Calculated properties

Ge in Fd-3m, in compression along [110], other stresses relaxed / r2SCAN / E (small strain): 135 GPa
one molecule of Cl2 on a pristine free-standing double layer of hexagonal SiO2 / HSE06-D3(BJ) on r²SCAN+rVV10 geometries (remark: r2SCAN+rVV10 missed its lab check on the few such cases measured) / E_ad at the equilibrium physisorption distance (negative means bound): -0.232 eV / adsorption energy in the well inside the pore (vs. free gas, negative if bound): 1.03 eV
the gas-phase reaction Bi(NEt2)3 → BiH(NEt2)2 + EtN=CHMe / ωB97M(2)//PBE0-D3(BJ) (remark: not checked against measurements) / one-step enthalpy of the transition state relative to the reactants at 298 K: 217.5 kJ mol⁻¹
hydrogenated amorphous silicon (a-Si:H) containing 10% hydrogen (H12Si108 supercell), one NO molecule / PBE0-D3(BJ) on r²SCAN+rVV10 geometries (remark: not checked against measurements; a learned potential made the glass; the search can miss sites where the gas takes an electron or reacts; for the intact gas, which may also react with the glass; may be too low, as a cell with no path isn't counted; in some cells the gas reacts beyond the saddle) / barrier to permeation (highest point of the easiest path through the glass, relative to the free gas, median from one cell): 1.28 eV / barrier to diffusion (highest point of the easiest path through the glass, relative to the lowest site, median from one cell): 1.30 eV
reaction CH4* → CH3* + H* on Al-terminated RuAl(100) precovered with 5.6 CH3 per nm², 1.07 nm² surface supercell / harmonic transition-state theory on optB88-vdW//rev-vdW-DF2 (remark: the same calculation in rev-vdW-DF2 missed its lab check on clean surfaces' barriers) / 200 °C forward rate constant, log10(k/s⁻¹): -4.5 / 300 °C forward rate constant, log10(k/s⁻¹): -1.9 / 400 °C forward rate constant, log10(k/s⁻¹): 0.0 / log10 of the reactive uptake coefficient at 300 °C, excluding site blocking by the layer: -13.5
elementary step CHNH2* → CNH2* + H* at the Al/Ir-terminated (110) surface of IrAl / r²SCAN+rVV10//rev-vdW-DF2 (remark: not checked against measurements) / energy change of the surface reaction, each species adsorbed on its own: -0.38 eV
F_O defect in a-In-Ga-Zn-O with a cation ratio of In:Ga:Zn = 5:1:3, on a fourfold-coordinated O site with Zn (1.90, 2.10 Å) and In (2.11, 2.15 Å) neighbors in the defect-free host / HISS (remark: a learned potential made the glass; not checked against measurements; one site in one model) / charge-state transition level (−/+) under the CBM: -1.14 eV
CH3C(CH)NC(CH3)(O)O/Cu(111) / r²SCAN+rVV10//rev-vdW-DF2 (remark: the same calculation in rev-vdW-DF2 missed its lab check) / energy of formation from CH4(g), NH3(g), H2O(g) and H2(g): 7.09 eV
gas-phase reaction InCl2(Me-amd) → InCl2 + Me-amd, Me-amd: N,N'-dimethylacetamidinato / r²SCAN-D4//PBE0-D3(BJ) (remark: not checked against measurements) / bond dissociation energy at 298 K (as an enthalpy): 314.9 kJ mol⁻¹
Te-doped rutile TiO2 (3 Te replacing Ti in 8 formula units), single SQS, zero stress, space group C2, ideal rutile axes with a ≤ b / LDA (remark: not checked against measurements; the cell is polar, so this may be a frozen ferroelectric's response; undoped rutile TiO2 comes out much too soft; includes local shifts around the defects) / P_ion (formal charges): 20.8 μC/cm2
amorphous InGaZnO4 with a low mass density of 5.53 g cm⁻³, Ga atom (bonded to 4 O; 3.57 Å from the defect) at an O vacancy holding two H (charge +2; as one H on metal and a hydroxyl; the missing O was bonded to 2 In and 2 Zn; nearest metals In at 1.9 Å, In at 2.1 Å, Zn at 2.4 Å, Zn at 3.1 Å and Ga at 3.6 Å) / r2SCAN (remark: not checked against measurements; a learned potential made the glass; without the cell's charged background, about 0.2 eV higher per unit of positive charge; with the core hole its sign may differ) / Ga 1s binding energy shift in the initial-state approximation, relative to the Ga mean in the pristine film: 0.62 eV / initial-state gallium 1s core-electron binding energy minus that of the same atom without the defect: 0.10 eV
CoSi2(110), Co/Si-terminated: C2H6* → 2 CH3* / rev-vdW-DF2 / TS bond distance of the cleaving C–C bond: 2.02 Å / TS imaginary mode frequency with a frozen slab (absolute value): 600 cm-1 / Bader charge on the adsorbate in the transition state (net): -0.13 e / ΔZPE‡ (forward): -0.07 eV